Calculated properties

| Crystal | Space group | System | Method | Remark | Result | observed |
|---|---|---|---|---|---|---|
| Y3Co4 | Immm | double counting: fixed, kelvin: 600 | r²SCAN+DMFT at 600 K with a fixed double counting, paramagnetic | - | DMFT bandgap Eg in the PM phase 0.0 eV | - |
| Zr4Ti3 | P-6 | double counting: fixed, bands: pbesol, kelvin: 600 | PBEsol+DMFT at 600 K with a fixed double counting, paramagnetic | - | DMFT bandgap Eg in the PM phase 0.0 eV; DMFT quasiparticle mass enhancement m*/mb 1.13; electronic specific heat coefficient γ per formula unit from dynamical mean-field theory 21.3 mJ/(mol K²); largest persistent on-site moment along one axis in the paramagnetic DMFT solution 0.18 Bohr magnetons; largest DMFT instantaneous local moment m_inst along the spin quantisation axis 1.68 Bohr magnetons | - |
| Sm₃Co₂Ge₄ | C2/m | - | PBEsol+DMFT at 600 K with a fixed double counting, paramagnetic | 4f levels left out; 4f moments left out | DMFT bandgap Eg in the PM phase 0.0 eV; DMFT quasiparticle mass enhancement m*/mb 1.28; electronic specific heat coefficient γ per formula unit from dynamical mean-field theory 16.9 mJ/(mol K²); DMFT local moment μ_loc (instantaneous) 1.469 Bohr magnetons; DMFT persistent local moment 0.31 Bohr magnetons | - |
| Fe₂Al₃ | I4/mmm | - | r²SCAN+DMFT at 600 K with a fixed double counting, paramagnetic | - | DMFT bandgap Eg in the PM phase 0.0 eV; DMFT quasiparticle mass enhancement m*/mb 1.38; electronic specific heat coefficient γ per formula unit from dynamical mean-field theory 10.0 mJ/(mol K²); largest DMFT instantaneous local moment m_inst along the spin quantisation axis 1.58 Bohr magnetons; DMFT persistent local moment 0.25 Bohr magnetons | - |
| Ti₆ZnSn | Pm-3 | - | r²SCAN+DMFT at 600 K with a fixed double counting, paramagnetic | - | DMFT bandgap Eg in the PM phase 0.0 eV; DMFT quasiparticle mass enhancement m*/mb 1.25; electronic specific heat coefficient γ per formula unit from dynamical mean-field theory 23.9 mJ/(mol K²); DMFT local moment μ_loc (instantaneous) 1.655 Bohr magnetons; DMFT persistent local moment 0.19 Bohr magnetons | - |
| Ti₂CuSb₃ | P-4m2 | double counting: fixed, bands: pbesol, kelvin: 600 | PBEsol+DMFT at 600 K with no U on the anions and a fixed double counting, paramagnetic | - | DMFT bandgap Eg in the PM phase 0.0 eV; DMFT quasiparticle mass enhancement m*/mb 1.23; electronic specific heat coefficient γ per formula unit from dynamical mean-field theory 15.9 mJ/(mol K²); largest persistent on-site moment along one axis in the paramagnetic DMFT solution 0.26 Bohr magnetons; largest DMFT instantaneous local moment m_inst along the spin quantisation axis 1.68 Bohr magnetons | - |
| MnFe₃O₅ | Cmcm | double counting: fixed, bands: pbesol, kelvin: 600 | PBEsol+DMFT at 600 K with a fixed double counting, paramagnetic | - | DMFT bandgap Eg in the PM phase 0.0 eV; largest persistent on-site moment along one axis in the paramagnetic DMFT solution 4.78 Bohr magnetons; largest DMFT instantaneous local moment m_inst along the spin quantisation axis 4.80 Bohr magnetons | - |
| Heusler Co₂MnSi | - | - | PBEsol+DMFT at 600 K with a fixed double counting, paramagnetic | - | DMFT bandgap Eg in the PM phase 0.0 eV; largest DMFT instantaneous local moment m_inst along the spin quantisation axis 3.50 Bohr magnetons; largest persistent on-site moment along one axis in the paramagnetic DMFT solution 3.30 Bohr magnetons | band gap 0 eV (full-Heusler, metallic, no gap) |
| D03-ordered triiron aluminide | - | j: 1.0, double counting: fixed, bands: pbesol, kelvin: 600 | PBEsol+DMFT at 600 K with J = 1 eV and a fixed double counting, paramagnetic | - | DMFT bandgap Eg in the PM phase 0.0 eV; largest persistent on-site moment along one axis in the paramagnetic DMFT solution 2.45 Bohr magnetons; largest DMFT instantaneous local moment m_inst along the spin quantisation axis 2.71 Bohr magnetons | Fe3Al (Fm-3m): band gap 0 eV (metallic, no gap) |
| VNiSi | Pnma | double counting: fixed, bands: r2scan, kelvin: 600 | r²SCAN+DMFT at 600 K with a fixed double counting, paramagnetic | - | DMFT bandgap Eg in the PM phase 0.0 eV; DMFT quasiparticle mass enhancement m*/mb 1.36; electronic specific heat coefficient γ per formula unit from dynamical mean-field theory 7.3 mJ/(mol K²); largest persistent on-site moment along one axis in the paramagnetic DMFT solution 0.35 Bohr magnetons; largest DMFT instantaneous local moment m_inst along the spin quantisation axis 1.91 Bohr magnetons | - |
| A15 V₃Pd | Pm-3n | double counting: fixed, kelvin: 600 | r²SCAN+DMFT at 600 K with a fixed double counting, paramagnetic | - | DMFT bandgap Eg in the PM phase 0.0 eV; DMFT quasiparticle mass enhancement m*/mb 1.33; electronic specific heat coefficient γ per formula unit from dynamical mean-field theory 22.8 mJ/(mol K²); largest persistent on-site moment along one axis in the paramagnetic DMFT solution 0.32 Bohr magnetons; largest DMFT instantaneous local moment m_inst along the spin quantisation axis 1.91 Bohr magnetons | V3Pd (A15, Pm-3n): band gap 0 eV (a metal, no gap) |
| KBaMn4P4 | Cmmm | - | r²SCAN+DMFT at 600 K with a fixed double counting, paramagnetic | - | DMFT bandgap Eg in the PM phase 0.0 eV; largest DMFT instantaneous local moment m_inst along the spin quantisation axis 3.07 Bohr magnetons; DMFT persistent local moment 2.63 Bohr magnetons | - |
| V3Ga2C | P4132 | - | r²SCAN+DMFT at 600 K with a fixed double counting, paramagnetic | - | DMFT bandgap Eg in the PM phase 0.0 eV; DMFT quasiparticle mass enhancement m*/mb 1.24; electronic specific heat coefficient γ per formula unit from dynamical mean-field theory 7.8 mJ/(mol K²); DMFT local moment μ_loc (instantaneous) 1.772 Bohr magnetons; DMFT persistent local moment 0.12 Bohr magnetons | - |
| TiNbIr2 | I4/mmm | double counting: fixed, bands: pbesol, kelvin: 600 | PBEsol+DMFT at 600 K with a fixed double counting, paramagnetic | - | DMFT bandgap Eg in the PM phase 0.0 eV; DMFT quasiparticle mass enhancement m*/mb 1.14; electronic specific heat coefficient γ per formula unit from dynamical mean-field theory 12.2 mJ/(mol K²); DMFT persistent local moment 0.22 Bohr magnetons; DMFT local moment μ_loc (instantaneous) 1.715 Bohr magnetons | - |
| Mn3Co8Si5 | Pm-3m | - | PBEsol+DMFT at 600 K with a fixed double counting, paramagnetic | - | DMFT bandgap Eg in the PM phase 0.0 eV; largest DMFT instantaneous local moment m_inst along the spin quantisation axis 3.53 Bohr magnetons; largest persistent on-site moment along one axis in the paramagnetic DMFT solution 3.34 Bohr magnetons | - |
| Mn₈Co | I4/mmm | - | r²SCAN+DMFT at 600 K with a fixed double counting, paramagnetic | - | DMFT bandgap Eg in the PM phase 0.0 eV; largest DMFT instantaneous local moment m_inst along the spin quantisation axis 3.44 Bohr magnetons; largest persistent on-site moment along one axis in the paramagnetic DMFT solution 3.17 Bohr magnetons | - |
| YNi₄Cu₈ | I4/mmm | - | PBEsol+DMFT at 600 K with a fixed double counting, paramagnetic | - | DMFT bandgap Eg in the PM phase 0.0 eV; DMFT quasiparticle mass enhancement m*/mb 1.31; electronic specific heat coefficient γ per formula unit from dynamical mean-field theory 17.3 mJ/(mol K²); largest DMFT instantaneous local moment m_inst along the spin quantisation axis 0.98 Bohr magnetons; largest persistent on-site moment along one axis in the paramagnetic DMFT solution 0.10 Bohr magnetons | - |
| Mn4Co5Ga | P4/mmm | - | PBEsol+DMFT at 600 K with a fixed double counting, paramagnetic | - | DMFT bandgap Eg in the PM phase 0.0 eV; largest DMFT instantaneous local moment m_inst along the spin quantisation axis 3.53 Bohr magnetons; largest persistent on-site moment along one axis in the paramagnetic DMFT solution 3.31 Bohr magnetons | - |
| Ni₆AlGe | P4/mmm | double counting: following, bands: r2scan, kelvin: 600 | r²SCAN+DMFT at 600 K, paramagnetic | - | DMFT bandgap Eg in the PM phase 0.0 eV | - |
| Co₂Al₃ | I4/mmm | u: 7.2, double counting: fixed, bands: pbesol, kelvin: 600 | PBEsol+DMFT at 600 K with U = 7.2 eV and a fixed double counting, paramagnetic | - | DMFT bandgap Eg in the PM phase 0.0 eV; DMFT quasiparticle mass enhancement m*/mb 1.61; electronic specific heat coefficient γ per formula unit from dynamical mean-field theory 19.1 mJ/(mol K²); largest persistent on-site moment along one axis in the paramagnetic DMFT solution 0.31 Bohr magnetons; largest DMFT instantaneous local moment m_inst along the spin quantisation axis 1.34 Bohr magnetons | - |
| CaRh | Cmcm | - | PBEsol+DMFT at 600 K with a fixed double counting, paramagnetic | - | DMFT bandgap Eg in the PM phase 0.0 eV; DMFT quasiparticle mass enhancement m*/mb 1.20; electronic specific heat coefficient γ per formula unit from dynamical mean-field theory 4.2 mJ/(mol K²); largest DMFT instantaneous local moment m_inst along the spin quantisation axis 1.14 Bohr magnetons; largest persistent on-site moment along one axis in the paramagnetic DMFT solution 0.20 Bohr magnetons | - |
| CsCl-type CoBe | - | - | PBEsol+DMFT at 600 K with a fixed double counting, paramagnetic | - | DMFT bandgap Eg in the PM phase 0.0 eV; DMFT quasiparticle mass enhancement m*/mb 1.53; electronic specific heat coefficient γ per formula unit from dynamical mean-field theory 9.0 mJ/(mol K²); largest DMFT instantaneous local moment m_inst along the spin quantisation axis 1.31 Bohr magnetons; largest persistent on-site moment along one axis in the paramagnetic DMFT solution 0.24 Bohr magnetons | - |
| L12 Mn₃Ge | - | - | r²SCAN+DMFT at 600 K with a fixed double counting, paramagnetic | - | DMFT bandgap Eg in the PM phase 0.0 eV; largest DMFT instantaneous local moment m_inst along the spin quantisation axis 3.07 Bohr magnetons; largest persistent on-site moment along one axis in the paramagnetic DMFT solution 2.63 Bohr magnetons | Mn3Ge (phase not stated): band gap 0 eV (a metal, no gap) |
| Fe₅CoAl₆ | P2/m | - | r²SCAN+DMFT at 600 K with a fixed double counting, paramagnetic | - | DMFT bandgap Eg in the PM phase 0.0 eV; largest DMFT instantaneous local moment m_inst along the spin quantisation axis 1.83 Bohr magnetons; DMFT persistent local moment 0.88 Bohr magnetons | - |